Si/Ti-terminated TiSi(210) with one Si atom 3.4 Å below the surface replaced by Pt, axes b < c < a
functional: r²SCAN+rVV10 on rescaled rev-vdW-DF2 geometries
remark: the same calculation in rev-vdW-DF2 missed its lab check on pure metals
E_sub (Pt replacing Si, solid Pt and Si as references): 0.35 eV
energy change on moving the impurity to this site from an equivalent site 5.0 Å below the surface: -0.07 eV

single Sc-for-Al substitution in the surface plane of CoAl(110) with mixed Al/Co termination
functional: RPBE on rescaled rev-vdW-DF2 geometries
remark: the same calculation in rev-vdW-DF2 missed its lab check on pure metals
E_sub (Sc replacing Al, solid Sc and Al as references): -0.07 eV
energy change on moving the impurity to this site from an equivalent site 4.1 Å below the surface: -0.82 eV